First-principles data

compound & symmetry & case & expt. & method & remark & result \\
\hline
Nb2SeS3Br4 & Cm & - & - & PBE+D3(BJ) & - & calculated smallest direct gap 1.117 eV \\
InAl2P2As & P3m1 & - & - & DFT-PBEsol & without LO-TO splitting & highest zone-center phonon frequency 417 cm⁻¹ \\
Al4PAs2Sb & P3m1 & (11-20) slab, 4.1 Å film & - & PBE0@PBE & - & ionization potential 6.34 eV \\
GaN & - & (10-10) film, about 8 Å thick, with In for the outermost Ga & - & DFT-PBE & - & electron affinity 4.42 eV \\
HfMoSi & Pnma & (001) slab, 12.2 Å film & - & PET-OMAD-S (machine-learned potential) & - & surface energy 2.58 J/m² \\
A15 V3Sn & Pm-3n & Pb-on-Sn substitution, 25% Pb & - & r2SCAN+rVV10 & doubtful & density of states within about 0.4 eV of the Fermi level 1.063 states/eV per atom \\
PbSi4C5 & I-4 & neutral Si interstitial, 30-atom cell & - & DFT-PBEsol & - & largest shift of a host atom 0.984 Å \\
Nb3WS4Se4 & Cm & - & - & DFT-PBE & doubtful & density of states within about 0.4 eV of the Fermi level 0.597 states/eV per atom \\
α-copper indium selenide & - & (110) slab, 6.1 Å film & CuInSe2 (chalcopyrite, I-42d): electron affinity 4.58 eV (300 K) & DFT-PBEsol & - & electron affinity 4.53 eV \\
ordered Hf0.5Ti0.5O2 & P-42_1m & (100) slab, 9.4 Å film & - & DFT-PBEsol & - & ionization potential 7.59 eV \\
WMoO6 & Pm & sheet, 2 layers & - & DFT-r2SCAN & - & mean electron effective mass 0.56 electron masses \\
TiNiSi2 & Pmn21 & (100) surface, 7.6 Å film & - & vdW-DF2 & - & density of states within about 0.2 eV of the Fermi level 0.476 states/eV per atom \\